Calculated properties

With DFT (PBEsol), we obtain for T2-MgAl2C2 (P-3m1) an electron effective mass of 0.36 m_e. Calculations on Ba3ZrTi2O9 (P4/mmm) with SevenNet-0 (machine-learned potential) yield a formation energy of -3.2 eV/atom. With DFT-LDA, we obtain for LaZnSbS (P4/nmm) a density of states within about 0.2 eV of the Fermi level of 0.137 states/eV per atom. With MS2, we obtain for a sheet of ZrTiSe4 (+1% biaxial strain in its plane) an ionization potential of 5.5 eV. With HSE06@PBE, we obtain for InGaSe2 (P-6m2) (+1.6% biaxial strain in the (0001) plane) a theoretical smallest direct gap of 0.914 eV. With DFT (PBE), we obtain for cadmium metastannate (R32) a volume of 13 Å³/atom. With r2SCAN meta-GGA, we obtain for Li2LuInO4 (I-4m2) (remark: doubtful) a hole mass (harmonic mean over directions) of 1.198 m_e. Calculations on an atomically thin sheet of GeBiSbTe4 (+4.8% biaxial strain in its plane) with DFT (PBE) yield an energy relative to the unstrained cell of 29.29 meV/atom and a mean in-plane stress, positive in tension of 3.900 N/m. With MACE-MPA-0+D3(BJ) (machine-learned potential), we obtain for InAlO3 (C2/m) (+3% uniaxial strain along [001]) a volume of 12 Å³/atom. With DFT (PBEsol), we obtain for GeZn3O4 (P4/mmm) a volume of 11 Å³/atom. Calculations on RuCoNi3Al5 (Amm2) (-1.5% uniaxial strain along [010]) with DFT (PBE) yield a longest distance from Ni to its first shell of neighbours of 2.999 Å and a mean transverse strain of 0.428 %. With DFT-LDA, we obtain for Ba2CaWO6 (I4/m) (-1.5% biaxial strain in the (110) plane) (remark: doubtful) a hole mass (harmonic mean over directions) of 2.488 m_e. With PET-OMAD-S (machine-learned potential), we obtain for TiSi5N8 (F-43m) a shear modulus (Hill average) of 153.3 GPa, a Young's modulus (Hill average) of 387.4 GPa, an elastic constant C11 of 406.6 GPa, an elastic constant C12 of 205.7 GPa, an elastic constant C44 of 203.6 GPa and a Poisson's ratio (Hill average) of 0.263. Calculations on Al2NP (P-6m2) with PBE+D3(BJ) yield a formation energy of 0.2 eV/atom. With DFT-LDA, we obtain for PbCd4SeTe4 (R3m) a formation energy of -0.3 eV/atom. With DFT (PBEsol), we obtain for InAlBi2 (R3m) (+1.6% biaxial strain in the (0001) plane, other dimensions held) (remark: doubtful) a density of states within about 0.2 eV of the Fermi level of 0.050 states/eV per atom.